Relaxed structures from a DFT study of the ligand transfer F* + Al(C2H5)3 → C2H5* + AlF(C2H5)2, which hands C2H5 to the added Al atom (originally bonded to 5 F) on α-AlF3(01-12) with one added AlF3 unit

They can include metastable forms and reference structures, such as a clean host or a free molecule. Learned potentials proposed many of the starting structures, and made any amorphous part.

A slab (Al50C6F147H15), relaxed in r2SCAN+rVV10 with the first 56 atoms held:
218
Lattice="13.872 0 0 0.5614 13.8607 0 0 0 30" pbc="T T F"
F 6.68 0.451 6
F 13.616 0.451 6.001
F 3.353 3.916 6
F 10.285 3.914 6.001
F 6.958 7.379 6.001
F 13.898 7.383 6
F 3.633 10.847 6
F 10.57 10.849 6
F 1.965 0.369 7.363
F 8.901 0.369 7.363
F 3.991 1.794 7.396
F 10.927 1.794 7.397
F 5.574 3.834 7.363
F 12.509 3.834 7.362
F 0.663 5.26 7.395
F 7.6 5.259 7.396
F 2.246 7.3 7.363
F 9.181 7.299 7.362
F 4.272 8.725 7.396
F 11.207 8.725 7.395
F 5.854 10.765 7.363
F 12.791 10.765 7.363
F 0.944 12.19 7.396
F 7.88 12.19 7.396
Al 0.153 0.141 7.579
Al 7.089 0.141 7.579
Al 3.762 3.606 7.579
Al 10.697 3.606 7.58
Al 0.434 7.072 7.579
Al 7.37 7.071 7.579
Al 4.042 10.536 7.579
Al 10.978 10.537 7.579
Al 3.605 0.18 7.966
Al 10.541 0.18 7.967
Al 0.277 3.646 7.966
Al 7.214 3.645 7.967
Al 3.886 7.111 7.966
Al 10.822 7.111 7.965
Al 0.559 10.576 7.966
Al 7.494 10.576 7.966
F 6.93 1.913 8.076
F 13.866 1.913 8.076
F 2.002 3.298 8.083
F 8.938 3.297 8.086
F 3.603 5.378 8.076
F 10.539 5.378 8.075
F 5.611 6.763 8.085
F 12.546 6.763 8.082
F 7.211 8.843 8.075
F 14.147 8.843 8.077
F 2.283 10.227 8.084
F 9.219 10.228 8.083
F 3.883 12.308 8.076
F 10.819 12.308 8.077
F 5.891 13.693 8.084
F 12.827 13.693 8.084
F 11.033 3.355 9.428
F 0.809 6.847 9.405
F 7.745 6.798 9.422
F 11.356 10.275 9.425
F 8.046 13.732 9.423
F 4.089 3.343 9.453
F 4.4 10.269 9.454
F 1.078 13.788 9.463
F 3.294 0.605 9.606
F 10.248 0.605 9.624
F 13.883 4.011 9.612
F 6.956 4.061 9.626
F 3.561 7.524 9.612
F 10.495 7.539 9.611
F 7.174 11.009 9.607
F 14.135 10.952 9.628
F 5.479 0.584 10.842
F 12.403 0.621 10.939
F 7.652 2.005 10.916
F 4.263 5.456 10.866
F 11.194 5.496 10.9
F 5.725 7.509 10.861
F 12.646 7.593 10.89
F 7.881 8.938 10.876
F 9.345 11.007 10.857
F 4.567 12.377 10.88
F 11.501 12.418 10.897
F 9.071 4.09 10.991
F 0.943 8.936 10.966
F 2.41 10.971 10.96
Al 7.222 0.27 11.139
F 0.681 2.025 11.103
F 2.119 4.055 11.082
Al 0.53 7.216 11.127
Al 7.466 7.195 11.135
Al 11.094 10.683 11.141
Al 0.281 0.255 11.228
Al 3.902 3.719 11.209
Al 10.81 3.746 11.159
Al 4.163 10.647 11.214
Al 3.758 0.25 11.308
Al 4.005 7.178 11.34
Al 10.936 7.232 11.345
Al 7.633 10.671 11.319
Al 10.69 0.29 11.368
Al 7.354 3.733 11.386
Al 0.368 3.779 11.352
F 13.932 5.544 11.425
Al 0.688 10.667 11.389
F 12.503 3.373 11.511
F 3.51 2.003 11.63
F 10.399 2.05 11.636
F 5.635 3.346 11.552
F 7.08 5.498 11.629
F 2.243 6.852 11.589
F 9.182 6.89 11.612
F 3.771 8.934 11.621
F 10.666 8.994 11.613
F 5.903 10.323 11.617
F 12.793 10.339 11.626
F 7.393 12.43 11.624
F 14.29 12.404 11.577
F 2.58 13.77 11.592
F 9.495 13.801 11.621
F 6.892 0.715 12.894
F 3.849 4.181 12.939
F 10.689 4.211 12.945
F 14.084 7.489 12.921
F 7.143 7.659 12.876
F 10.774 11.156 12.893
F 13.87 0.491 12.979
F 4.405 6.878 13.043
F 8.095 10.405 13.037
F 3.917 11.063 12.969
F 4.801 13.78 12.988
F 11.066 0.013 13.092
F 7.682 3.474 13.133
F 0.365 3.943 13.112
F 11.291 6.976 13.072
F 1.013 10.418 13.123
F 2.181 0.665 14.229
F 4.327 2.049 14.304
F 2.33 7.489 14.321
F 4.535 8.988 14.323
F 6.065 11.068 14.31
F 9.05 0.64 14.392
F 11.227 2.173 14.407
F 9.258 7.604 14.428
F 11.412 9.104 14.411
Al 7.314 0.434 14.541
F 2.214 3.434 14.471
F 7.844 5.6 14.465
Al 7.521 7.326 14.528
Al 11.18 10.843 14.544
F 12.919 11.033 14.52
F 8.152 12.539 14.544
Al 10.917 3.892 14.632
Al 0.609 7.32 14.596
F 1.256 12.515 14.604
Al 3.894 0.349 14.715
Al 0.437 0.403 14.736
F 13.909 2.138 14.671
Al 3.967 3.787 14.703
F 5.724 4.059 14.664
Al 4.306 10.727 14.709
Al 7.758 10.768 14.796
Al 10.838 0.422 14.912
Al 0.53 3.805 14.902
Al 4.096 7.286 14.853
Al 11.02 7.364 14.898
Al 7.481 3.858 15.007
F 0.865 5.595 15.025
Al 0.839 10.78 14.988
F 5.672 0.085 15.131
F 9.289 3.528 15.117
F 12.613 4.138 15.139
F 3.743 5.509 15.085
F 10.678 5.577 15.103
F 5.912 6.994 15.124
F 12.807 7.04 15.084
F 7.389 9.01 15.085
F 2.6 10.427 15.089
F 9.526 10.512 15.141
F 4.116 12.5 15.066
F 12.594 0.091 15.17
F 7.196 2.04 15.217
F 0.5 8.954 15.166
F 11.028 12.48 15.155
F 1.057 0.819 16.405
F 3.502 0.842 16.379
F 3.59 3.275 16.406
F 3.742 7.707 16.429
F 4.816 10.471 16.402
F 10.468 0.874 16.477
F 10.757 7.779 16.491
F 7.389 11.083 16.499
F 1.023 3.387 16.573
F 7.355 4.272 16.614
F 0.534 11.078 16.599
Al 2.297 2.072 17.058
H 8.466 8.529 17.375
H 5.916 8.104 17.672
Al 6.065 10.602 17.697
H 5.732 13.094 18.005
C 7.965 8.399 18.339
C 6.482 8.8 18.304
H 3.441 12.14 18.452
H 8.103 7.354 18.628
C 5.622 12.227 18.67
C 2.403 2.025 18.976
H 8.536 9.003 19.049
H 4.494 1.38 19.114
H 4.282 3.119 19.242
C 4.194 12.2 19.243
H 1.962 1.084 19.324
H 6.051 8.66 19.303
H 1.773 2.812 19.403
C 3.839 2.158 19.512
H 6.341 12.397 19.48
H 3.971 13.09 19.836
H 4.035 11.337 19.895
H 3.874 2.079 20.601
